Simulation summary

Compound	Space group	Case	Functional	Remark	Result
In5P4As	R3m	-1.5% biaxial strain in the (0001) plane	PBE	-	strain energy 4.870 meV per atom; average in-plane normal stress (+ tensile, − compressive) -1.950 GPa
intermetallic FePt₂Ni	#47	+2.4% [001] uniaxial strain, lateral dimensions fixed	MACE-MPA-0 (machine-learned potential)	-	strain energy 8.434 meV per atom; axial stress under uniaxial loading (tensile positive) 7.757 GPa
intermetallic MnCo	#221	(111) biaxial strain, ε = -3%	PET-OMat-S (machine-learned potential)	-	strain energy 26.02 meV per atom; average in-plane normal stress (+ tensile, − compressive) -12.96 GPa
Ti₃HfCN₃	#160	(0001) biaxial strain, ε = +1%	GFN1-xTB (tight binding)	-	strain energy 3.079 meV per atom; average in-plane normal stress (+ tensile, − compressive) 3.889 GPa
zirconia (ZrO₂)	#137	(001) biaxial strain, ε = +1.2%	PBEsol	-	strain energy 5.196 meV per atom; average in-plane normal stress (+ tensile, − compressive) 6.556 GPa
inverse spinel magnesium gallate	#74	uniaxially strained by +2.25% along [001]	PET-OMAD-S (machine-learned potential)	-	strain energy 2.968 meV per atom; axial stress under uniaxial loading (tensile positive) 4.081 GPa
ordered GaP₀.₅Sb₀.₅	#115	(001) biaxial strain, ε = -2.4%	CHGNet 0.3.0+D3(BJ) (machine-learned potential)	doubtful: it relaxed to a cell whose proportions differ from the given one's by over 8%	strain energy 4.000 meV per atom; average in-plane normal stress (+ tensile, − compressive) -1.209 GPa
ordered Mg₀.₅Zn₀.₅O	#115	(001) biaxial strain, ε = +0.75%	r2SCAN	-	strain energy 0.419 meV per atom; average in-plane normal stress (+ tensile, − compressive) 0.742 GPa
molybdenum iridium oxide (Mo₃IrO₈)	#148	under biaxial strain of -2.4% in the (0001) plane, other dimensions fixed	PET-OMat-S (machine-learned potential)	-	strain energy 22.48 meV per atom; average in-plane normal stress (+ tensile, − compressive) -15.24 GPa
Zn2SSe	P3m1	+0.75% uniaxial strain along [11-20]	PET-OMat-S (machine-learned potential)	-	strain energy 0.319 meV per atom; axial stress under uniaxial loading (tensile positive) 0.605 GPa
baddeleyite-type titanium dioxide	-	(001) biaxial strain, ε = -0.8%	PET-OMat-S (machine-learned potential)	-	strain energy 1.489 meV per atom; average in-plane normal stress (+ tensile, − compressive) -3.035 GPa
wurtzite cadmium telluride	-	(0001) biaxial strain, ε = -0.8%	r²SCAN+rVV10	-	strain energy 1.200 meV per atom; average in-plane normal stress (+ tensile, − compressive) -0.602 GPa
CoFe2O4	Fd-3m	+1% biaxial strain in the (001) plane	SevenNet-0 (machine-learned potential)	-	strain energy 1.012 meV per atom; average in-plane normal stress (+ tensile, − compressive) 1.419 GPa
Si₂CGe	#8	(010) biaxial strain, ε = -1%	PBEsol	-	strain energy 2.176 meV per atom; average in-plane normal stress (+ tensile, − compressive) -2.099 GPa
θ-TaN	P-6m2	-1.5% biaxial strain in the (0001) plane	PET-MAD-S 1.6 (machine-learned potential)	-	strain energy 10.58 meV per atom; average in-plane normal stress (+ tensile, − compressive) -10.81 GPa
IrCoSi2	P21	+1% uniaxial strain along [100]	PBEsol	-	strain energy 0.728 meV per atom; axial stress under uniaxial loading (tensile positive) 1.968 GPa